First-principles data

Calculations on the reaction O-H* + InMe3 → O-InMe2* + CH4 (first ligand exchange) on α-cristobalite SiO2(101) with 2.4 OSiMe3 and 2.4 OH per nm² (1.63 nm² cell) with transition-state theory on r2SCAN+rVV10 (remark: this method missed its lab check on barriers) yield a log10 of the rate constant (s⁻¹) for reaction from the adsorbed state at 300 °C of 7.1 and a log10 of the rate constant (s⁻¹) for reaction from the adsorbed state at 400 °C of 7.9.